DFT results

cubic BN in F$\bar{4}$3m, No. 216, silicon dopant on a nitrogen site (Si$_{N}$), charge state +2, 3 unpaired electrons / DFT-HSE06 (remark: its small supercell probably lowers the symmetry; from a small supercell, whose images affect the defect strongly) / distance from Si to B (the 4 nearest B) 1.87 Å / stretching force constant between Si and B (the 4 nearest B) 17.8 eV/Å²